At the optB88-vdW level, rhombohedral La2CoNiO6 (#148) (under +3.6% shear between [11-20] and [1-100]) shows a magnetic moment of 0.22 μB per atom.
According to BLYP, cubic Zr3FeO (#221) (remark: not the ground state) has a magnetic moment of 0.48 μB per atom.
According to r²SCAN+D3(BJ), VSeBr (P21/m) (at 6 GPa) has a magnetic moment of 0.67 μB per atom.
As measured, NiPt (disordered, Fm-3m) has a saturation moment per atom of 0.25 μB (disordered, vibrating sample magnetometer). At the r²SCAN+SOC level, CuAu-type NiPt shows a magnetic moment of 0.61 μB per atom.
At the AM05 level, trigonal Mn5Hg3S8 (#156) (remark: not the ground state) shows a magnetic moment of 1.56 μB per atom.
At the r²SCAN+SOC level, rhombohedral Ca2Co3Au (#166) shows a magnetic moment of 0.66 μB per atom.
At the PBEsol0 level, tetragonal Cs2MoOF5 (#107) ((001) plane strained biaxially by -3.6%) shows a magnetic moment of 0.11 μB per atom.
At the HSE level, hexagonal Fe3Pt3Sb2As (#174) shows a magnetic moment of 0.98 μB per atom.
At the GGA-PBEsol level, cubic Sr2LaFeO6 (#225) (keeping the Ba2LaFeO6 lattice) shows a magnetic moment of 0.30 μB per atom.
Experiment gives unstrained CrPt3 (Cu3Au type, Pm-3m) a saturation moment per atom of 0.545 μB (0 K, ordered state). At the rMGGAC level, cubic CrPt3 (#221) (keeping the CrAu3 lattice) shows a magnetic moment of 0.85 μB per atom.
According to r²SCAN, TiNb2Co (Imm2) has a magnetic moment of 0.28 μB per atom.
At the vdW-DF-cx level, NbAgCo3Ni (R3m) (+1.5% biaxial strain in the (0001) plane) shows a magnetic moment of 0.45 μB per atom.